| compound | symmetry | case | method | remark | result |
|---|---|---|---|---|---|
| B<sub>3</sub>AlSb<sub>4</sub> | Pm | - | DFT-r2SCAN | - | lowest optical phonon frequency at Γ (imaginary shown as negative) 18.30 cm-1 |
| Ti<sub>2</sub>Rh<sub>2</sub>AsP | P-4m2 | - | r²SCAN+D3(BJ) | - | lowest optical phonon frequency at Γ (imaginary shown as negative) 148.1 cm-1 |
| GePb<sub>2</sub>Te<sub>3</sub> | P-3m1 | at 2 GPa | DFT-r2SCAN | - | lowest optical phonon frequency at Γ (imaginary shown as negative) -33.07 cm-1 |
| Zr<sub>2</sub>VFe<sub>3</sub> | R-3m | - | DFT-r2SCAN | doubtful | lowest optical phonon frequency at Γ (imaginary shown as negative) 154.0 cm-1 |
| SrCaF<sub>2</sub> | R-3m | - | PET-MAD-S 1.6 (machine-learned potential) | - | lowest optical phonon frequency at Γ (imaginary shown as negative) 124.7 cm-1 |
| SrYInSnO6 | R3 | - | DFT-PBEsol | - | lowest optical phonon frequency at Γ (imaginary shown as negative) 108.2 cm-1; average high-frequency dielectric constant 4.341; zero-frequency electronic refractive index (directional average) 2.084; signed birefringence (n<sub>ε</sub> − n<sub>ω</sub>) -0.066 |
| KRbTl<sub>2</sub>O<sub>2</sub> | Cm | -2.4% biaxial strain in the (010) plane, other dimensions held | DFT-r2SCAN | - | lowest optical phonon frequency at Γ (imaginary shown as negative) 54.03 cm-1; average high-frequency dielectric constant 4.662; zero-frequency electronic refractive index (directional average) 2.159 |
| Ga<sub>2</sub>AlN<sub>2</sub>Sb | Cm | - | DFT-PBEsol | - | lowest optical phonon frequency at Γ (imaginary shown as negative) 75.41 cm-1 |
| La6N4TeS | C2/m | - | DFT-r2SCAN | - | lowest optical phonon frequency at Γ (imaginary shown as negative) 65.33 cm-1 |
| RbNaLi2Te2 | P4mm | - | PET-OMat-S (machine-learned potential) | - | lowest optical phonon frequency at Γ (imaginary shown as negative) 56.60 cm-1 |
| Sc<sub>2</sub>Te | I4/mmm | -3% biaxial strain in the (001) plane | DFT-PBEsol | - | lowest optical phonon frequency at Γ (imaginary shown as negative) 91.98 cm-1 |
| Si | Ia-3 | +3% uniaxial strain along [001] | DFT-PBEsol | doubtful: differences from other cells or methods may come from unequal k-meshes, smearings or other settings | lowest optical phonon frequency at Γ (imaginary shown as negative) 150.4 cm-1 |
| CsHF | C2/m | at 3 GPa | DFT-r2SCAN | - | lowest optical phonon frequency at Γ (imaginary shown as negative) 33.45 cm-1; average high-frequency dielectric constant 2.348; zero-frequency electronic refractive index (directional average) 1.532 |
| ClF | P2<sub>1</sub>/c | - | rVV10 | - | lowest optical phonon frequency at Γ (imaginary shown as negative) 51.11 cm-1 |
| Fr<sub>2</sub>TlGaCl<sub>6</sub> | Fm-3m | - | DFT-HSE06 | - | lowest optical phonon frequency at Γ (imaginary shown as negative) 24.15 cm-1 |
| Zr<sub>2</sub>GaS<sub>4</sub> | P2/m | - | MACE-MPA-0 (machine-learned potential) | - | lowest optical phonon frequency at Γ (imaginary shown as negative) -52.03 cm-1 |
| CaClI | C2/m | +3% uniaxial strain along [001], other dimensions held | PBEsol+D3 | - | lowest optical phonon frequency at Γ (imaginary shown as negative) 35.93 cm-1 |
| CdMg<sub>3</sub>O<sub>4</sub> | Cmmm | - | DFT (LDA) | - | lowest optical phonon frequency at Γ (imaginary shown as negative) 152.8 cm-1; average high-frequency dielectric constant 3.844; zero-frequency electronic refractive index (directional average) 1.960 |
| MgCd<sub>2</sub>Zn<sub>2</sub>Te<sub>5</sub> | R3m | - | PET-MAD-S 1.6 (machine-learned potential) | - | lowest optical phonon frequency at Γ (imaginary shown as negative) 21.14 cm-1; lattice thermal conductivity at room temperature, averaged over x, y and z 4.848 W/m-K; 300 K lattice thermal conductivity (LTC) transverse to the c axis 5.568 W/m-K; lattice thermal conductivity κ<sub>L</sub> along c at room temperature 3.407 W/m-K; direction-averaged lattice contribution to the thermal conductivity at room temperature with every element isotopically pure 4.978 W/m-K |
| SrLaAg<sub>2</sub>Ge<sub>2</sub> | P-3m1 | - | DFT-HSE06 | doubtful: it relaxed to a cell whose proportions differ from the given one's by over 8% | lowest optical phonon frequency at Γ (imaginary shown as negative) 53.07 cm-1 |
| 2H-SiC | P6<sub>3</sub>mc | - | DFT-r2SCAN | - | lowest optical phonon frequency at Γ (imaginary shown as negative) 271.4 cm-1 |
| SrSnS<sub>2</sub> | P4/mmm | - | DFT-PBEsol | - | lowest optical phonon frequency at Γ (imaginary shown as negative) -104.4 cm-1 |
| KInSe<sub>2</sub> | P-3m1 | on the lattice of KScSe2 | r²SCAN+D3(BJ) | - | lowest optical phonon frequency at Γ (imaginary shown as negative) 98.15 cm-1; average high-frequency dielectric constant 5.951; zero-frequency electronic refractive index (directional average) 2.439 |
| In3AlBi4 | Pm | - | MACE-MPA-0 (machine-learned potential) | - | lowest optical phonon frequency at Γ (imaginary shown as negative) 27.65 cm-1 |